tetragonal SrNi4In2 in No. 140, (101)-oriented surface, slab thickness = 13.8 Å
functional: PBEsol
vacuum work function: 3.66 eV

AuAg5Zn6 in C2/m, (100) surface, 13.5 Å film
functional: r2SCAN
remark: doubtful: the k-mesh, or the interpolation on it, may be too coarse
vacuum work function: 4.70 eV

tetragonal Pt2Ni3Al5 in No. 123, (101)-oriented surface, slab thickness = 8.7 Å
functional: r2SCAN+rVV10
vacuum work function: 4.32 eV

tetragonal RhCu4Zn5 in No. 123, (101)-oriented surface, slab thickness = 5.8 Å
functional: HSE06
vacuum work function: 4.14 eV

Sc6Au5Ga in Cmmm, (010) surface, 7.1 Å film
functional: optB88-vdW
vacuum work function: 3.34 eV

cubic MgRuCoGe in No. 216, (110)-oriented surface, slab thickness = 14.6 Å
functional: PBEsol
vacuum work function: 4.30 eV

Sc2NiIn2Sn4 in Cmmm, (100) surface, 4.2 Å film
functional: r2SCAN
vacuum work function: 4.28 eV

tetragonal ZrTa5Nb4 in No. 123, (110)-oriented surface, slab thickness = 9.3 Å
functional: PBEsol
vacuum work function: 4.64 eV